DFT results

At the HSE06 level, PoO(TeO3) (space group Ima2) shows a computed E_g^dir of 4.07 eV.
According to HSE06, Ir₂Ba₃O₉ (space group P-3m1) has a computed E_g^dir of 2.03 eV.
At the HSE06 level, Li₃SbSe₄ (space group Pna2₁) shows a computed E_g^dir of 2.34 eV and a computed band-gap energy (incl. SOC) of 2.21 eV.
According to HSE06, Tl₈Ge₅O₁₄ (space group R-3c) has a computed E_g^dir of 3.03 eV and a computed band-gap energy (incl. SOC) of 2.91 eV.
According to HSE06, NiFeTh₂Sb₂ (space group I-42d) has a computed E_g^dir of 1.06 eV and a computed band-gap energy (incl. SOC) of 0.74 eV.
At the HSE06 level, K₂SiAs₂ (space group Ibam) shows a computed E_g^dir of 2.09 eV.
At the HSE06 level, La₂NH₃ (space group I-42d) shows a computed E_g^dir of 2.84 eV, a computed band-gap energy (incl. SOC) of 2.62 eV, a crystallographic density D_x of 5.10 g/cm3 and a decomposition energy (negative if stable) of -33 meV per atom.
According to r2SCANh, ordered Hg₀.₅Cd₀.₅P₄ (space group P-1) has a computed E_g^dir of 1.41 eV, a computed band-gap energy (incl. SOC) of 1.33 eV, a crystallographic density D_x of 4.43 g/cm3 and a decomposition energy (negative if stable) of 20 meV per atom.
According to HSE06, HfAl₂BaO₆ (space group C2/c) has a computed E_g^dir of 6.42 eV.
According to HSE06, beta-AlF₃ has a computed E_g^dir of 10.26 eV. Experimentally, AlF3 (R-3c) has a band gap of 11.0 eV (approximate value).
At the HSE06 level, SiC (space group P6₃) shows a computed E_g^dir of 3.94 eV, a crystallographic density D_x of 3.13 g/cm3 and a decomposition energy (negative if stable) of 90 meV per atom. As measured, SiC (cubic, F-43m) has a smallest direct gap of 6.0 eV (300 K). As measured, SiC (α (6H), P63mc) has a density of 3.2 g/cm³.
According to HSE06, YLaSe₂F₂ (space group R-3m) has a computed E_g^dir of 3.85 eV and a computed band-gap energy (incl. SOC) of 2.84 eV.
According to HSE06, Mg7V8O15 (space group Immm) has a computed E_g^dir of 2.87 eV.
According to HSE06, WHfCu₆Te₄Se₄ (space group F-43m) has a computed E_g^dir of 1.63 eV and a computed band-gap energy (incl. SOC) of 1.22 eV.
At the HSE06 level, Ho₂O₂Te (space group I4/mmm) (remark: 4f levels left out) shows a computed E_g^dir of 2.99 eV and a computed band-gap energy (incl. SOC) of 1.57 eV.
According to HSE06, HgIn2TiS6 (space group I41/amd) has a computed E_g^dir of 1.16 eV.
At the HSE06 level, BiS₃Cl₃ (space group P-3) shows a computed E_g^dir of 2.76 eV and a computed band-gap energy (incl. SOC) of 1.88 eV.
At the HSE06 level, Be₃HgTe₄ (space group P-4m2) shows a computed E_g^dir of 2.37 eV.
According to HSE06+D3, cadmoselite (CdSe) has a computed E_g^dir of 1.64 eV, a computed band-gap energy (incl. SOC) of 1.51 eV, a crystallographic density D_x of 5.73 g/cm3 and a decomposition energy (negative if stable) of -346 meV per atom. As measured, CdSe (P63mc) has a band gap of 1.8 eV (hexagonal), a band gap of 1.74 eV (300 K) and a density of 5.66 g/cm³.
According to HSE06, Be₃Zn₂MgTe₆ (space group I-42d) has a computed E_g^dir of 2.85 eV.
According to HSE06, SrGe₃SiO₉ (space group P3) has a computed E_g^dir of 5.35 eV and a crystallographic density D_x of 4.56 g/cm3.
At the HSE06 level, Cu8P2S5 (space group Pmn21) shows a computed E_g^dir of 1.05 eV.
At the HSE06 level, Bi₂Pb₂O₄Te (space group I4/mmm) shows a computed E_g^dir of 1.77 eV.
According to HSE06, H₂Si₂C₂O (space group P-3m1) has a computed E_g^dir of 5.20 eV.
At the HSE06 level, BeMgSi₂N₄ (space group Pc) shows a computed E_g^dir of 6.66 eV, a crystallographic density D_x of 3.21 g/cm3 and a decomposition energy (negative if stable) of 44 meV per atom.
According to HSE06, MgLa₂SiO₆ (space group R-3) has a computed E_g^dir of 5.61 eV and a computed band-gap energy (incl. SOC) of 5.41 eV.
According to HSE06, Ga₅In₇S₁₈ (space group Cm) has a computed E_g^dir of 2.69 eV.
At the HSE06 level, TiBiLiO₄ (space group P2/c) shows a computed E_g^dir of 3.69 eV.
At the HSE06 level, SnP₄O₁₁ (space group C2/m) shows a computed E_g^dir of 5.64 eV and a computed band-gap energy (incl. SOC) of 5.57 eV.
According to HSE06, NaCaAlH2F4 (space group P321) has a computed E_g^dir of 5.08 eV.
According to HSE06, ordered In₀.₇₅Al₀.₂₅Sb (space group P-43m) has a computed E_g^dir of 0.84 eV and a computed band-gap energy (incl. SOC) of 0.60 eV.
According to HSE06, WF₆ (space group Pnma) has a computed E_g^dir of 6.96 eV.